Calculated properties

DFT (PBE) run on ErFe8Al4 [I4/mmm] finished: volume = 13.6 Å³ per atom
GFN1-xTB (tight binding) run on NbWSe4 [C2/m], +2% biaxial strain in the (100) plane, other dimensions held finished: density of states within about 0.4 eV of the Fermi level = 0.652 states/eV per atom
AM05 run on Ga2AlPAs2 [P3m1], +1.5% biaxial strain in (11-20), no Poisson relaxation finished: mean electron effective mass = 0.06 electron masses
hybrid DFT (HSE06) run on NaCuSe [P4/nmm] finished: computed band gap = 1.26 eV